Simulation summary

Crystal & Case & Theory & Remark & Result \\
\hline
Sr and Ti co-doped wurtzite AlN (12.5% and 12.5% of cation sites, respectively) & zero pressure, one Al$_{36}$Sr$_{6}$Ti$_{6}$N$_{48}$ SQS & HSE06 & this method missed its lab check & computed E$_{g}$ (counting any defect levels) 2.13 eV \\
reaction Ru(chd)(CO)3* + O* → Ru(CO)3* + cyclo[CH(O)CH2CH2CHCHCH]* on Ru(0001) precovered with 5.0 O per nm² & 1.59 nm² cell, chd: 1,3-cyclohexadiene & harmonic transition-state theory on RPBE//rev-vdW-DF2 & the layer rearranges into a higher form than its reference, and a lower one may exist; only an estimate, as no saddle converged; may be too fast, as any rise to the separated fragments isn't counted & log10 of the site-normalized forward rate constant in s⁻¹ at unit coverages, 200 °C -19.3; log10 of the site-normalized forward rate constant in s⁻¹ at unit coverages, 300 °C -13.5; log10 of the site-normalized forward rate constant in s⁻¹ at unit coverages, 400 °C -9.4 \\
OH-terminated amorphous TiO$_{2}$ (4.1 OH nm⁻²) & MoCl5 adsorbed on a full inhibitor layer of trimethoxy(propyl)silane (bound by Si(nPr)(OMe)3 + H* → SiC5H13O2* + CH4O; 2.0 per nm²), at a gas pressure of 10 Pa, in a 1.46 nm² simulation cell & transition-state theory on r2SCAN+rVV10 & not checked against measurements; one patch of a glass that a learned potential made; with estimated vibrations & base-10 logarithm of the equilibrium fractional coverage of the intact adsorbate at 400 °C, without reactions -7.6 \\
a-InGaZnO$_{4}$ (cooling rate 3 K/ps) & O atom (neighbours Ga at 1.87 Å (which has 4 O), Ga at 1.95 Å (5 O), In at 2.14 Å (5 O); 2.82 Å from the defect) at an O vacancy (charge +1; the missing O was bonded to 2 In and 1 Zn; nearest metals In at 2.0 Å, In at 2.1 Å, Zn at 2.1 Å, Ga at 2.9 Å and Zn at 3.4 Å) & HSE06 on r2SCAN geometries & not checked against measurements; a learned potential made the glass; this form is never the stable one in HSE06 & ¹⁷O isotropic hyperfine coupling constant -86.0 MHz; principal value of A(¹⁷O) with the smallest magnitude -70.0 MHz; intermediate-magnitude principal component of the oxygen-17 hyperfine interaction -72.0 MHz; oxygen-17 principal hyperfine parameter A of largest magnitude -116 MHz \\
reaction Ti(CH3CH(CH3)O)4(g) + 2 SiH3N(CH3)2(g) → TiSi2(s) + 4 CH3C(CH3)O(g) + 2 CH3NCH2(g) + 6 H2(g) & - & RPBE//rev-vdW-DF2 & this method missed its lab check, putting depositions too far uphill & electronic energy change of the reaction, ΔE 6.77 eV; ΔG$_{rxn}$ (200 °C, each gas at 1 bar) -0.42 eV; ΔG$_{rxn}$ (300 °C, each gas at 1 bar) -1.67 eV; ΔG$_{rxn}$ (400 °C, each gas at 1 bar) -2.93 eV \\
t-phase ZrO$_{2}$ (P42/nmc) doped with 12.5% Nb (cation-site basis) and 6.25% N (anion-site basis) & zero pressure, one Zr$_{28}$Nb$_{4}$O$_{60}$N$_{4}$ SQS & PBEsol & the same calculation in r2SCAN+rVV10 missed its lab check; the tetragonal cell is distorted, and is tetragonal only on average & mean static dielectric constant at fixed strain 42.9; smallest principal value of ε$_{r}$^S (static) 20.9; intermediate principal clamped static permittivity ε^S 51.0; highest principal static relative permittivity at constant strain 56.6 \\
reaction 6 AlH3(N(CH3)3)(g) + Ru(CO)4(g) → RuAl6(s) + 6 N(CH3)3(g) + 4 CO(g) + 9 H2(g) & - & ωB97M-V with measured sublimation enthalpies and rev-vdW-DF2's formation energy of the solid & this method missed its lab check & 298 K reaction enthalpy -1.03 eV \\
the reactant complex of the gas-phase oxidative addition RhCl(PF3)2 + CH3OH → RhH(CH3O)Cl(PF3)2 & singlet & ωB97X-D3(BJ) & - & entropy difference ΔS vs. free reactants (298 K, 1 bar) -164.3 J/(mol K); Hirshfeld group charge Q of the atoms originating from the first reactant -0.17 e \\